Simulation summary

amorphous In-Ga-Zn oxide (In:Ga:Zn = 2:1:3), O atom (bonded to 3 In and 2 Zn; 2.65 Å from the defect) at an O vacancy holding one H (charge -1; as H on metal; the missing O was bonded to 1 In and 3 Zn; nearest metals In at 1.6 Å, Zn at 2.0 Å, Zn at 2.0 Å, Zn at 2.2 Å and Zn at 3.1 Å) by r2SCAN meta-GGA (remark: such values missed their lab check; a learned potential made the glass; it may ionize in a larger cell; metals trap two of the electrons, and in HSE06 such forms are almost never as stable as charge +1) => ¹⁷O quadrupole coupling C_Q (eQV_zz/h) -2.54 MHz, asymmetry parameter η of the electric field gradient tensor 0.21